[r²SCAN] Sc₆AsP₃S₂ (C2/m): permittivity at 633 nm (ε1) = 7.0, permittivity at 633 nm (ε2) = 6.9
[r²SCAN] SrRuRhSb2 (I-4m2): permittivity at 633 nm (ε1) = 0.59, permittivity at 633 nm (ε2) = 17
[r²SCAN] SrNiZn11 (C2/m): permittivity at 633 nm (ε1) = -8.8, permittivity at 633 nm (ε2) = 26
[r²SCAN] Y₃Os (Pnma): permittivity at 633 nm (ε1) = 2.9, permittivity at 633 nm (ε2) = 20
[r²SCAN] Ca₂RhGa₁₂ (P4/mmm): permittivity at 633 nm (ε1) = 2.9, permittivity at 633 nm (ε2) = 28
[r2SCAN+rVV10] La₆Os₂PtBr₃ (C2/m): permittivity at 633 nm (ε1) = 8.1, permittivity at 633 nm (ε2) = 9.6
[r²SCAN] Sr2InSn6 (Immm): permittivity at 633 nm (ε1) = 4.4, permittivity at 633 nm (ε2) = 25
[r²SCAN] LaMnNi3Al (P-6m2): permittivity at 633 nm (ε1) = -2.7, permittivity at 633 nm (ε2) = 19